Calculated properties

r2SCAN run on Na2BaSrB2O6 (Cm), +2% biaxial strain in the (100) plane, other dimensions held (remark: doubtful) finished: hole eff. mass (directional harmonic avg.) = 2.523 m0
r2SCAN run on Ca3Ni2O6 (R-3c) (remark: doubtful) finished: hole eff. mass (directional harmonic avg.) = 3.779 m0
PBEsol run on AlHg2LiSe4 (I-42m, tetragonal) finished: hole eff. mass (directional harmonic avg.) = 0.220 m0
BLYP+D3(BJ) run on Ga2In4SSe5 (P3m1, trigonal) finished: hole eff. mass (directional harmonic avg.) = 0.228 m0
r2SCAN+rVV10 run on MgMoO4 (C2/c, monoclinic) (remark: doubtful) finished: hole eff. mass (directional harmonic avg.) = 1.452 m0
PBEsol+D3(BJ) run on BrH phase III, ε_biax = -1.2% in the (001) plane finished: hole eff. mass (directional harmonic avg.) = 1.183 m0
PBEsol run on Au2GeHgS4 (Pmn2_1, orthorhombic) (remark: doubtful) finished: hole eff. mass (directional harmonic avg.) = 1.075 m0
r2SCAN+D3(BJ) run on C14H10 (P21), at 2 GPa finished: hole eff. mass (directional harmonic avg.) = 1.698 m0
rev-vdW-DF2 run on C6H2B2Cl2Se4 (P-1, triclinic) (remark: doubtful) finished: hole eff. mass (directional harmonic avg.) = 2.621 m0
r2SCAN+D3(BJ) run on demicheleite-(Cl) (BiClS) (Pnma, orthorhombic) finished: hole eff. mass (directional harmonic avg.) = 0.783 m0
r2SCAN+D3(BJ)-ATM run on AlBaFO4Sr2 (I4/mcm, tetragonal), ε_biax = -1.6% in the (110) plane finished: hole eff. mass (directional harmonic avg.) = 1.823 m0, strain-induced change in total energy = 5.169 meV per atom, average in-plane stress (σxx + σyy)/2 (tensile > 0) = -3.609 GPa
AM05 run on Br2Cl2CsLu (R3m, rhombohedral), under an applied pressure of 0.5 GPa finished: hole eff. mass (directional harmonic avg.) = 2.090 m0